DFT results

r2SCAN predicts that monoclinic HgCu₂O₄ (P2₁/c, No. 14) has a crystallographic density D_x of 7.27 g/cm3, an energy above the convex hull of competing phases of 69 meV per atom and an energy of cohesion of 3.30 eV per atom.
r2SCAN predicts that orthorhombic Pd₂CoTe₂ (Ibam, No. 72) has a crystallographic density D_x of 9.54 g/cm3, an energy above the convex hull of competing phases of 72 meV per atom, an energy of cohesion of 3.72 eV per atom and a N(E_F) of 0.39 per eV per atom.
r2SCAN gives monoclinic Sc₃GeN₂ (C2/m, No. 12) a crystallographic density D_x of 4.61 g/cm3, an energy above the convex hull of competing phases of 106 meV per atom, an energy of cohesion of 5.89 eV per atom and a N(E_F) of 0.29 per eV per atom.
r2SCAN gives τ-Al₂Co₂₁B₆ a crystallographic density D_x of 8.04 g/cm3, an energy above the convex hull of competing phases of 32 meV per atom, an energy of cohesion of 5.11 eV per atom and a N(E_F) of 0.84 per eV per atom.
r2SCAN gives orthorhombic InLiK₂As₂ (Cmce, No. 64) a crystallographic density D_x of 3.61 g/cm3, an energy above the convex hull of competing phases of -73 meV per atom and an energy of cohesion of 2.63 eV per atom.
r²SCAN+rVV10 gives orthorhombic BiSn₂Ba₂ (Immm, No. 71) a crystallographic density D_x of 6.53 g/cm3, an energy above the convex hull of competing phases of 127 meV per atom, an energy of cohesion of 3.54 eV per atom and a N(E_F) of 0.64 per eV per atom.
r2SCAN predicts that monoclinic Y₄N₂S₃ (C2/m, No. 12) has a crystallographic density D_x of 4.17 g/cm3, an energy above the convex hull of competing phases of -22 meV per atom and an energy of cohesion of 6.12 eV per atom.
r2SCAN predicts that rhombohedral zinc hexafluorostannate (R3̄, No. 148) has a crystallographic density D_x of 4.66 g/cm3, an energy above the convex hull of competing phases of -78 meV per atom and an energy of cohesion of 3.90 eV per atom.
r²SCAN+rVV10 predicts that hexagonal GaSr₃N₃ (P6₃/m, No. 176) has a crystallographic density D_x of 4.70 g/cm3, an energy above the convex hull of competing phases of -27 meV per atom and an energy of cohesion of 4.18 eV per atom. When it is measured, the density is 4.616 g/cm³ (hexagonal, 235 K, calculated from X-ray cell).
r2SCAN gives La2SiN3 (Cmce) a crystallographic density D_x of 6.43 g/cm3.
r2SCAN predicts that Te2O5 (P21) has a crystallographic density D_x of 5.62 g/cm3, an energy above the convex hull of competing phases of -9 meV per atom and an energy of cohesion of 3.68 eV per atom. As measured, it has a density of 5.69 g/cm³.
r2SCAN gives tetragonal Hf₂Ba₃O₇ (I4/mmm, No. 139) a crystallographic density D_x of 7.70 g/cm3, an energy above the convex hull of competing phases of -1 meV per atom and an energy of cohesion of 6.76 eV per atom.
r²SCAN+rVV10 gives Zr3GeSi (Cmmm) a crystallographic density D_x of 6.56 g/cm3, an energy above the convex hull of competing phases of 1 meV per atom, an energy of cohesion of 6.30 eV per atom and a N(E_F) of 0.77 per eV per atom.
r2SCAN gives rhombohedral lanthanum gallium oxide (R3̄c, No. 167) a crystallographic density D_x of 7.23 g/cm3, an energy above the convex hull of competing phases of -15 meV per atom and an energy of cohesion of 6.02 eV per atom. In experiments on LaGaO3 (perovskite, Pnma), the density is 7.208 g/cm³ (from unit-cell volume).
r²SCAN+rVV10 gives FeCo5Ga2 (P4/mmm) a crystallographic density D_x of 8.93 g/cm3, an energy above the convex hull of competing phases of -3 meV per atom, an energy of cohesion of 4.66 eV per atom and a N(E_F) of 0.29 per eV per atom.
r2SCAN gives tetragonal ordered Cd₀.₈Zn₀.₂Te (I4̄, No. 82) a crystallographic density D_x of 5.68 g/cm3, an energy above the convex hull of competing phases of 3 meV per atom and an energy of cohesion of 2.28 eV per atom.
r²SCAN+rVV10 gives cubic tin monocarbide (Fm3̄m, No. 225) a crystallographic density D_x of 8.15 g/cm3, an energy above the convex hull of competing phases of 1206 meV per atom, an energy of cohesion of 4.38 eV per atom and a N(E_F) of 0.44 per eV per atom.
r²SCAN+rVV10 gives tetragonal CdHgCa₂Se₄ (I4̄2m, No. 121) a crystallographic density D_x of 4.64 g/cm3, an energy above the convex hull of competing phases of 217 meV per atom and an energy of cohesion of 3.35 eV per atom.
r²SCAN+rVV10 predicts that orthorhombic Cd₂MgSe₃ (Cmc2₁, No. 36) has a crystallographic density D_x of 4.88 g/cm3, an energy above the convex hull of competing phases of 8 meV per atom and an energy of cohesion of 3.06 eV per atom.
r2SCAN predicts that CdIn4Sb4S (R3m) has a crystallographic density D_x of 5.42 g/cm3, an energy above the convex hull of competing phases of 37 meV per atom and an energy of cohesion of 2.70 eV per atom.
r2SCAN gives orthorhombic GaTa (Cmcm, No. 63) a crystallographic density D_x of 12.87 g/cm3, an energy above the convex hull of competing phases of 52 meV per atom, an energy of cohesion of 5.67 eV per atom and a N(E_F) of 0.21 per eV per atom.
r2SCAN gives orthorhombic Sn₄La₃ (Cmcm, No. 63) a crystallographic density D_x of 6.75 g/cm3, an energy above the convex hull of competing phases of -1 meV per atom, an energy of cohesion of 4.41 eV per atom and a N(E_F) of 0.40 per eV per atom.
r²SCAN+rVV10 predicts that RbAgGeF6 (P312) has a crystallographic density D_x of 3.99 g/cm3, an energy above the convex hull of competing phases of 47 meV per atom and an energy of cohesion of 4.01 eV per atom.
r2SCAN gives orthorhombic In₂Ba (Imma, No. 74) a crystallographic density D_x of 6.23 g/cm3, an energy of cohesion of 2.93 eV per atom and a N(E_F) of 0.184 per eV per atom.